Simulation summary

DFT (r2SCAN) run on ErGa2 (P6/mmm, No. 191) finished: absorption of a small sphere in water (400 to 700 nm) = 13 μm²/μm³, absorption of a small sphere in water (700 to 1350 nm) = 7.5 μm²/μm³
DFT (r2SCAN) run on EuMo2Ge2N (P4/mmm, No. 123) finished: absorption of a small sphere in water (400 to 700 nm) = 12 μm²/μm³, absorption of a small sphere in water (700 to 1350 nm) = 5.6 μm²/μm³
DFT (r2SCAN) run on Sr5Si6 (Cmmm, No. 65) finished: absorption of a small sphere in water (400 to 700 nm) = 10 μm²/μm³, absorption of a small sphere in water (700 to 1350 nm) = 11 μm²/μm³
r2SCAN+rVV10 run on Rb3Sb2OCl10 (I4/mmm, No. 139) finished: absorption of a small sphere in water (400 to 700 nm) = 2.1 μm²/μm³, absorption of a small sphere in water (700 to 1350 nm) = 4.0 μm²/μm³
DFT (r2SCAN) run on ScHfB4 (P6/mmm, No. 191) finished: absorption of a small sphere in water (400 to 700 nm) = 11 μm²/μm³, absorption of a small sphere in water (700 to 1350 nm) = 12 μm²/μm³
DFT (r2SCAN) run on LaPd2Ga2 (P4/nmm, No. 129) finished: absorption of a small sphere in water (400 to 700 nm) = 29 μm²/μm³, absorption of a small sphere in water (700 to 1350 nm) = 4.8 μm²/μm³
DFT (r2SCAN) run on Y3Mg2In4 (C2/m) finished: absorption of a small sphere in water (400 to 700 nm) = 14 μm²/μm³, absorption of a small sphere in water (700 to 1350 nm) = 6.2 μm²/μm³
DFT (r2SCAN) run on Ag15In4Sb (P4/mmm) finished: absorption of a small sphere in water (400 to 700 nm) = 20 μm²/μm³, absorption of a small sphere in water (700 to 1350 nm) = 1.9 μm²/μm³